First-principles data

[TASK] V_O near the a-ZrO2/a-Al2O3 interface, site in the amorphous Al2O3 film, 3.0 Å off interface 1, CN = 3 (Al) (remark: one site in one model; shallow levels aren't counted; a lower structure may be missing): stable charge with the Fermi level at the VBM of amorphous ZrO2 = 2 e, stable charge with the Fermi level at the CBM of amorphous ZrO2 = 0.00 e